AgAuAl2Te4 (I-42m, tetragonal) by r2SCAN+rVV10 and r2SCAN (remark: signs depend on the cell's orientation) -> e14 -0.10 C/m2, e36 -0.08 C/m2
Ba4In6O13 (Iba2, orthorhombic) by r2SCAN (remark: signs depend on the cell's orientation) -> e15 0.05 C/m2, e24 -0.42 C/m2, e31 0.05 C/m2, e32 -0.42 C/m2, e33 0.29 C/m2
ordered Mg0.25Zn0.75O (Cm, monoclinic) by r2SCAN (remark: signs depend on the cell's orientation) -> e31 -0.78 C/m2, e32 0.30 C/m2, e33 0.44 C/m2, e35 -0.17 C/m2
lithium indium pyrophosphate (LiInP2O7) (P21, monoclinic) by r2SCAN (remark: signs depend on the cell's orientation) -> e34 0.09 C/m2, e36 -0.07 C/m2
Rb2Bi2(SeO3)3F2 (Cm) by r2SCAN (remark: signs depend on the cell's orientation) -> e11 -0.71 C/m2, e12 -0.77 C/m2, e13 -0.25 C/m2, e15 -0.01 C/m2, e24 0.07 C/m2, e26 -2.17 C/m2
potassium octafluorotantalate(V) (K3TaF8) (P63mc, hexagonal) by r2SCAN (remark: signs depend on the cell's orientation) -> e15 0.07 C/m2, e31 0.10 C/m2, e33 -0.38 C/m2
CaAg2TiS4 (I-42m) by r2SCAN (remark: signs depend on the cell's orientation) -> e14 -0.16 C/m2, e36 -0.78 C/m2
Ta2Ru3Sn2 (R3m, rhombohedral) by r2SCAN (remark: signs depend on the cell's orientation) -> e15 0.37 C/m2, e22 1.11 C/m2, e31 0.27 C/m2, e33 -0.55 C/m2
Zn2Mn3O8 (P63mc) by r2SCAN+U and HSE06 (remark: signs depend on the cell's orientation) -> e15 0.01 C/m2, e31 0.26 C/m2, e33 0.14 C/m2
ScHfTaO6 (P42nm, tetragonal) by r2SCAN (remark: signs depend on the cell's orientation) -> e15 -0.10 C/m2, e31 -0.11 C/m2, e33 -0.04 C/m2
strontium lanthanum gallate (SrLaGaO4) (I4mm, tetragonal) by r2SCAN (remark: signs depend on the cell's orientation) -> e15 0.49 C/m2, e31 0.38 C/m2, e33 -1.59 C/m2
SrCaNF (R3m) by r2SCAN (remark: signs depend on the cell's orientation) -> e15 0.17 C/m2, e22 0.41 C/m2, e31 0.09 C/m2, e33 -0.10 C/m2
Ge4Se9 (Pca21) by r2SCAN+rVV10 and r2SCAN (remark: signs depend on the cell's orientation) -> e15 0.05 C/m2, e24 0.01 C/m2, e31 -0.01 C/m2, e32 0.02 C/m2, e33 0.04 C/m2
SiTe (C2) by r2SCAN+rVV10 and r2SCAN (remark: signs depend on the cell's orientation) -> e14 0.04 C/m2, e16 -0.28 C/m2, e21 -0.41 C/m2, e22 -0.51 C/m2, e23 -0.10 C/m2, e25 0.02 C/m2
ZnGa2GeN4 (I-42m, tetragonal) by r2SCAN (remark: signs depend on the cell's orientation) -> e14 -0.38 C/m2, e36 -0.35 C/m2
Y4Al4O11 (P1, triclinic) by r2SCAN (remark: signs depend on the cell's orientation) -> e21 0.18 C/m2, e22 -0.07 C/m2, e23 0.07 C/m2, e24 0.16 C/m2, e25 -0.12 C/m2, e26 -0.06 C/m2
La4As2O4S5 (P1, triclinic) by r2SCAN (remark: signs depend on the cell's orientation) -> e31 0.11 C/m2, e32 -0.08 C/m2, e33 -0.11 C/m2, e34 -0.34 C/m2, e35 0.33 C/m2, e36 -0.16 C/m2
GePN3 (P21, monoclinic) by r2SCAN (remark: signs depend on the cell's orientation) -> e34 0.43 C/m2, e36 0.13 C/m2
CaFeV(P2O7)2 (P1, triclinic) by r2SCAN+U and HSE06 (remark: signs depend on the cell's orientation) -> e11 0.02 C/m2, e12 -0.15 C/m2, e13 0.21 C/m2, e14 -0.02 C/m2, e15 -0.14 C/m2, e16 0.15 C/m2
Gd7LuO12 (I212121, orthorhombic) by r2SCAN and HSE06 (remark: signs depend on the cell's orientation) -> e14 0.00 C/m2, e25 0.00 C/m2, e36 0.01 C/m2
LaCoTeO6 (P312, trigonal) by r2SCAN+U (remark: signs depend on the cell's orientation) -> e14 -0.27 C/m2, e22 -0.41 C/m2
Mg2FeTeO6 (P1) by r2SCAN+U and HSE06 (remark: signs depend on the cell's orientation) -> e31 -0.22 C/m2, e32 -0.02 C/m2, e33 -0.03 C/m2, e34 -0.10 C/m2, e35 -0.08 C/m2, e36 0.10 C/m2
CuGe2P3 (Cc, monoclinic) by r2SCAN (remark: signs depend on the cell's orientation) -> e11 0.09 C/m2, e12 -0.16 C/m2, e13 -0.03 C/m2, e15 0.13 C/m2, e24 0.13 C/m2, e26 -0.14 C/m2
La2WO6 (P212121) by r2SCAN (remark: signs depend on the cell's orientation) -> e14 0.03 C/m2, e25 0.66 C/m2, e36 -0.26 C/m2